crystal; symmetry; functional; remark; enthalpy of mixing ΔH_mix from the Cmcm end members Lu6AsS4 and Lu6PS4 [meV per atom]
Lu12AsPS8; Amm2; r²SCAN+rVV10; doubtful: the cell and its end members may not have kept one structure; 0.227